Calculated properties

Q: What does r²SCAN give for Y2Cu3Ga (Imm2)?
A: The Fermi-level DOS projected onto Y 4d orbitals (per eV per Y atom) is 1.10, the Fermi-level DOS projected onto Cu 3d orbitals (per eV per Cu atom) is 0.13, the Fermi-level DOS projected onto Ga 4s orbitals (per eV per Ga atom) is 0.032 and the Fermi-level DOS projected onto Ga 4p orbitals (per eV per Ga atom) is 0.84.

Q: What does r²SCAN give for V2Rh9Al (P4/mmm)?
A: The Fermi-level DOS projected onto V 3d orbitals (per eV per V atom) is 0.63, the Fermi-level DOS projected onto Rh 4d orbitals (per eV per Rh atom) is 0.58 and the Fermi-level DOS projected onto Al 3p orbitals (per eV per Al atom) is 0.15.

Q: What does r²SCAN give for cubic Laves phase HoAl2?
A: The Fermi-level DOS projected onto Ho 5d orbitals (per eV per Ho atom) is 1.08 and the Fermi-level DOS projected onto Al 3p orbitals (per eV per Al atom) is 0.36.

Task: estimate the r²SCAN result for TiRh (Cmcm).
Answer: Fermi-level DOS projected onto Ti 3d orbitals (per eV per Ti atom) 0.59 and Fermi-level DOS projected onto Rh 4d orbitals (per eV per Rh atom) 0.26

Task: estimate the r²SCAN result for PtCu2AuZn4 (Pmm2).
Answer: Fermi-level DOS projected onto Pt 5d orbitals (per eV per Pt atom) 0.21, Fermi-level DOS projected onto Cu 3d orbitals (per eV per Cu atom) 0.085, Fermi-level DOS projected onto Au 5d orbitals (per eV per Au atom) 0.060 and Fermi-level DOS projected onto Zn 3d orbitals (per eV per Zn atom) 0.006

Q: What does r²SCAN give for SrTaIr2Al (I-4m2)?
A: The Fermi-level DOS projected onto Sr 4d orbitals (per eV per Sr atom) is 0.43, the Fermi-level DOS projected onto Ta 5d orbitals (per eV per Ta atom) is 0.90, the Fermi-level DOS projected onto Ir 5d orbitals (per eV per Ir atom) is 0.39 and the Fermi-level DOS projected onto Al 3p orbitals (per eV per Al atom) is 0.54.

Q: What does r²SCAN give for MoZn5 (Cmmm)?
A: The Fermi-level DOS projected onto Mo 4d orbitals (per eV per Mo atom) is 1.14 and the Fermi-level DOS projected onto Zn 3d orbitals (per eV per Zn atom) is 0.012.

Q: What does r²SCAN give for La2ZnGa4Al3 (P-4m2)?
A: The Fermi-level DOS projected onto La 5d orbitals (per eV per La atom) is 0.43, the Fermi-level DOS projected onto La 4f orbitals (per eV per La atom) is 0.13, the Fermi-level DOS projected onto Zn 3d orbitals (per eV per Zn atom) is 0.010, the Fermi-level DOS projected onto Ga 4s orbitals (per eV per Ga atom) is 0.047, the Fermi-level DOS projected onto Ga 4p orbitals (per eV per Ga atom) is 0.19 and the Fermi-level DOS projected onto Al 3p orbitals (per eV per Al atom) is 0.15.

Task: estimate the r²SCAN result for Y6C2OS3 (C2/m).
Answer: Fermi-level DOS projected onto Y 4d orbitals (per eV per Y atom) 0.44, Fermi-level DOS projected onto C 2p orbitals (per eV per C atom) 0.079, Fermi-level DOS projected onto O 2p orbitals (per eV per O atom) 0.037 and Fermi-level DOS projected onto S 3p orbitals (per eV per S atom) 0.057

Task: estimate the r²SCAN result for Ca2AgSn2 (C2/m).
Answer: Fermi-level DOS projected onto Ca 3d orbitals (per eV per Ca atom) 0.25, Fermi-level DOS projected onto Ag 4d orbitals (per eV per Ag atom) 0.062, Fermi-level DOS projected onto Sn 5s orbitals (per eV per Sn atom) 0.016 and Fermi-level DOS projected onto Sn 5p orbitals (per eV per Sn atom) 0.45

Q: What does r²SCAN give for HfTa5C6 (C2/m)?
A: The Fermi-level DOS projected onto Hf 5d orbitals (per eV per Hf atom) is 0.25, the Fermi-level DOS projected onto Ta 5d orbitals (per eV per Ta atom) is 0.44 and the Fermi-level DOS projected onto C 2p orbitals (per eV per C atom) is 0.15.

Task: estimate the r²SCAN result for YPt8Ag3 (R3m).
Answer: Fermi-level DOS projected onto Y 4d orbitals (per eV per Y atom) 0.41, Fermi-level DOS projected onto Pt 5d orbitals (per eV per Pt atom) 0.57 and Fermi-level DOS projected onto Ag 4d orbitals (per eV per Ag atom) 0.036

Q: What does r²SCAN+rVV10 give for La6As2PTe3 (C2/m)?
A: The Fermi-level DOS projected onto Te 5p orbitals (per eV per Te atom) is 0.071.

Q: What does r²SCAN give for LaFeSn (P4/nmm)?
A: The Fermi-level DOS projected onto La 5d orbitals (per eV per La atom) is 0.76, the Fermi-level DOS projected onto La 4f orbitals (per eV per La atom) is 0.062, the Fermi-level DOS projected onto Fe 3d orbitals (per eV per Fe atom) is 0.42, the Fermi-level DOS projected onto Sn 5s orbitals (per eV per Sn atom) is 0.006 and the Fermi-level DOS projected onto Sn 5p orbitals (per eV per Sn atom) is 0.19.

Task: estimate the r²SCAN result for SrAu3Ga (P6_3/mmc).
Answer: Fermi-level DOS projected onto Sr 4d orbitals (per eV per Sr atom) 0.32, Fermi-level DOS projected onto Au 5d orbitals (per eV per Au atom) 0.066, Fermi-level DOS projected onto Ga 4s orbitals (per eV per Ga atom) 0.10 and Fermi-level DOS projected onto Ga 4p orbitals (per eV per Ga atom) 0.43

Q: What does r²SCAN give for Ca3LaAg2 (Pmc2_1)?
A: The Fermi-level DOS projected onto Ca 3d orbitals (per eV per Ca atom) is 0.71, the Fermi-level DOS projected onto La 5d orbitals (per eV per La atom) is 1.99, the Fermi-level DOS projected onto La 4f orbitals (per eV per La atom) is 0.13 and the Fermi-level DOS projected onto Ag 4d orbitals (per eV per Ag atom) is 0.041.

Task: estimate the r²SCAN result for Hf2Fe (Fd-3m).
Answer: Fermi-level DOS projected onto Hf 5d orbitals (per eV per Hf atom) 0.52 and Fermi-level DOS projected onto Fe 3d orbitals (per eV per Fe atom) 0.52

Q: What does r²SCAN+rVV10 give for SrFeB (P4/nmm)?
A: The Fermi-level DOS projected onto Sr 4d orbitals (per eV per Sr atom) is 0.49, the Fermi-level DOS projected onto Fe 3d orbitals (per eV per Fe atom) is 0.78 and the Fermi-level DOS projected onto B 2p orbitals (per eV per B atom) is 0.081.

Q: What does r²SCAN give for SrLa3Pt8 (R3m)?
A: The Fermi-level DOS projected onto Sr 4d orbitals (per eV per Sr atom) is 0.26, the Fermi-level DOS projected onto La 5d orbitals (per eV per La atom) is 0.44, the Fermi-level DOS projected onto La 4f orbitals (per eV per La atom) is 0.072 and the Fermi-level DOS projected onto Pt 5d orbitals (per eV per Pt atom) is 0.32.

Task: estimate the r²SCAN result for La6NiZn5 (Immm).
Answer: Fermi-level DOS projected onto La 5d orbitals (per eV per La atom) 0.94, Fermi-level DOS projected onto La 4f orbitals (per eV per La atom) 0.11, Fermi-level DOS projected onto Ni 3d orbitals (per eV per Ni atom) 0.39 and Fermi-level DOS projected onto Zn 3d orbitals (per eV per Zn atom) 0.013

Task: estimate the r²SCAN result for MgZr6Bi (Amm2).
Answer: Fermi-level DOS projected onto Zr 4d orbitals (per eV per Zr atom) 1.04, Fermi-level DOS projected onto Bi 6s orbitals (per eV per Bi atom) 0.019 and Fermi-level DOS projected onto Bi 6p orbitals (per eV per Bi atom) 0.14

Q: What does r²SCAN give for La4AgCu6S10 (P-1)?
A: The Fermi-level DOS projected onto Ag 4d orbitals (per eV per Ag atom) is 0.46, the Fermi-level DOS projected onto La 5d orbitals (per eV per La atom) is 0.082, the Fermi-level DOS projected onto La 4f orbitals (per eV per La atom) is 0.050, the Fermi-level DOS projected onto Cu 3d orbitals (per eV per Cu atom) is 0.57 and the Fermi-level DOS projected onto S 3p orbitals (per eV per S atom) is 0.45.

Q: What does r²SCAN give for Mg5In2Ga5 (C2/m)?
A: The Fermi-level DOS projected onto In 5s orbitals (per eV per In atom) is 0.11, the Fermi-level DOS projected onto In 5p orbitals (per eV per In atom) is 0.41, the Fermi-level DOS projected onto Ga 4s orbitals (per eV per Ga atom) is 0.11 and the Fermi-level DOS projected onto Ga 4p orbitals (per eV per Ga atom) is 0.36.

Q: What does r²SCAN give for MnNiRhGe (I-4m2)?
A: The Fermi-level DOS projected onto Mn 3d orbitals (per eV per Mn atom) is 0.32, the Fermi-level DOS projected onto Ni 3d orbitals (per eV per Ni atom) is 0.37, the Fermi-level DOS projected onto Rh 4d orbitals (per eV per Rh atom) is 0.35, the Fermi-level DOS projected onto Ge 4s orbitals (per eV per Ge atom) is 0.031 and the Fermi-level DOS projected onto Ge 4p orbitals (per eV per Ge atom) is 0.29.